Computed values

According to LC-ωPBE-D3(BJ)/SMD//B3LYP-D4, the aqueous oxidation of the Si-Si bond of SiF-Si at a corner of a ten-atom cage cut from silicon and capped with H, as on a (111) face (a cluster model of silicon) by H2O2 with F⁻ (1 mol dm⁻³ preassociated etchant, 3 further water molecules treated explicitly, oxidation in more than one elementary step) (remark: this method missed its lab check; the change with temperature is unreliable) has a log10 of the per-bond transition state theory rate in s⁻¹ at 80 °C with 1 M preformed etchant complex of -1.8. According to LC-ωPBE-D3(BJ)/SMD//B3LYP-D4, the aqueous oxidation of the Si-Si bond of SiH2(OH)-SiH3 (a cluster model of silicon) by H2SO5 (3 further explicit waters, etchant at 1 mol/L, its parts already together, multistep oxidation) (remark: this method missed its lab check; the change with temperature is unreliable) has a log10 of the per-bond transition state theory rate in s⁻¹ at 80 °C with 1 M preformed etchant complex of -3.9 and a log10 of the per-bond transition state theory rate in s⁻¹ at 130 °C with 1 M preformed etchant complex of -2.8. At the r2SCAN-D4/SMD//B3LYP-D4 level, the aqueous cleavage of the Zn-Te bond of Zn(OH)(H2O)2-TeH (a cluster model of ZnTe) by acid hydrolysis with H3O⁺ (3 further explicit waters, etchant at 1 mol/L, hydrolysis) (remark: this method missed its lab check; the change with temperature is unreliable; the metal has fewer neighbors than in many solids, so may react far more easily than its film; the metal may hold too few waters; ωB97M-V's barriers on metals are below measured ones) shows a log₁₀(k_TST/s⁻¹) per bond (80 °C, [etchant] = 1 M) of 6.5 and a log₁₀(k_TST/s⁻¹) per bond (160 °C, [etchant] = 1 M) of 7.8. At the LC-ωPBE-D3(BJ)/SMD//B3LYP-D4 level, the aqueous cleavage of the Si-O bond of Si(OSiH3)F2-OSiH3 (a cluster model of SiO2) by water (no further explicit waters, etchant at 1 mol/L, direct path with no adduct) (remark: this method missed its lab check; the change with temperature is unreliable) shows a decadic logarithm of the Eyring–Polanyi rate per bond in s⁻¹ at 80 °C in neat water of -6.5 and a decadic logarithm of the Eyring–Polanyi rate per bond in s⁻¹ at 160 °C in neat water of -3.9. At the ωB97M-V/C-PCM//B3LYP-D4 level, the aqueous cleavage of the Sn-N bond of Sn(OH)3-NHSn(OH)3 (a cluster model of the oxidised surface of a nitride of Sn) by F⁻ (3 further explicit waters, etchant at 1 mol/L, a path on which the metal first binds the new group) (remark: this method missed its lab check; the change with temperature is unreliable; the metal has fewer neighbors than in many solids, so may react far more easily than its film; the metal may hold too few waters; ωB97M-V's barriers on metals are below measured ones; forms with a further bridge, which can be much lower, were left out) shows a log₁₀(k_TST/s⁻¹) per bond (80 °C, [etchant] = 1 M) of 3.6. At the ωB97M-V/C-PCM//B3LYP-D4 level, the Si-Si bond of SiF-Si at a corner of an H-terminated ten-atom silicon cluster (a (111) surface model), oxidized by the ClO⁻ anion in water (3 additional explicit water molecules, 1 M etchant, stepwise oxidation) (remark: this method missed its lab check; the change with temperature is unreliable; the vibrations don't confirm a saddle; only the oxidant's O transfer was searched, and its Cl transfer may be much faster) shows a log₁₀(k_TST/s⁻¹) per bond (80 °C, [etchant] = 1 M) of 5.2. At the r2SCAN-D4/SMD//B3LYP-D4 level, Zr-N cleavage by aqueous HF2⁻ etchant on surface-oxidized Zr nitride (surface cluster model ZrF3-NH2) (3 additional explicit waters, etchant concentration 1 mol/L, via initial coordination of the entering group to the metal) (remark: this method missed its lab check; the change with temperature is unreliable; the metal has fewer neighbors than in many solids, so may react far more easily than its film; the metal may hold too few waters; ωB97M-V's barriers on metals are below measured ones) shows a log₁₀(k_TST/s⁻¹) per bond (80 °C, [etchant] = 1 M) of 6.8. According to ωB97M-V/C-PCM//B3LYP-D4, the aqueous cleavage of the Ti-N bond of Ti(OH)3-NHTi(OH)3 (a cluster model of the oxidised surface of a nitride of Ti) by HF2⁻ (3 further explicit waters, etchant at 1 mol/L, a path on which the metal first binds the new group) (remark: this method missed its lab check; the change with temperature is unreliable; the metal has fewer neighbors than in many solids, so may react far more easily than its film; the metal may hold too few waters; ωB97M-V's barriers on metals are below measured ones; forms with a further bridge, which can be much lower, were left out) has a log₁₀(k_TST/s⁻¹) per bond (80 °C, [etchant] = 1 M) of 10.3. At the ωB97M-V/SMD//B3LYP-D4 level, the reaction of the H2PO4⁻ anion with MoO2(OH)–OMoO2OH (model compound for MoO3) that cleaves the Mo–O linkage in water (3 additional explicit waters, etchant concentration 1 mol/L, via initial coordination of the entering group to the metal) (remark: this method missed its lab check; the change with temperature is unreliable; the metal has fewer neighbors than in many solids, so may react far more easily than its film; the metal may hold too few waters; ωB97M-V's barriers on metals are below measured ones; forms with a further bridge, which can be much lower, were left out) shows a log₁₀(k_TST/s⁻¹) per bond (80 °C, [etchant] = 1 M) of 8.1. At the r2SCAN-D4/SMD//B3LYP-D4 level, the aqueous cleavage of the Sn-O bond of Sn(OH)F2-OSn(OH)3 (a cluster model of SnO2) by water (3 further explicit waters, in pure water, hydrolysis) (remark: this method missed its lab check; the change with temperature is unreliable; the metal has fewer neighbors than in many solids, so may react far more easily than its film; the metal may hold too few waters; ωB97M-V's barriers on metals are below measured ones; forms with a further bridge, which can be much lower, were left out) shows a decadic logarithm of the Eyring–Polanyi rate per bond in s⁻¹ at 80 °C in neat water of 4.9 and a decadic logarithm of the Eyring–Polanyi rate per bond in s⁻¹ at 160 °C in neat water of 6.4. According to ωB97M-V/C-PCM//B3LYP-D4, water attack on cluster-modeled SiO2 (Si(OH)2F-OSi(OH)3) with Si-O bond rupture in aqueous solution (model with 4 extra explicit waters, reacting associatively in pure water) (remark: this method missed its lab check; the change with temperature is unreliable) has a decadic logarithm of the Eyring–Polanyi rate per bond in s⁻¹ at 80 °C in neat water of 2.5 and a decadic logarithm of the Eyring–Polanyi rate per bond in s⁻¹ at 160 °C in neat water of 2.1. According to r2SCAN-D4/SMD//B3LYP-D4, aqueous HF/H3PO4 etching of the B–O bond of BF2-OSi(OH)3 (borosilicate glass cluster model) (reactants plus 3 explicit H2O, preformed etchant complex conc. 1 M, associative mechanism) (remark: this method missed its lab check; the change with temperature is unreliable; rough, as its top isn't a saddle) has a log10 of the per-bond transition state theory rate in s⁻¹ at 80 °C with 1 M preformed etchant complex of 0.4 and a log10 of the per-bond transition state theory rate in s⁻¹ at 160 °C with 1 M preformed etchant complex of 3.1.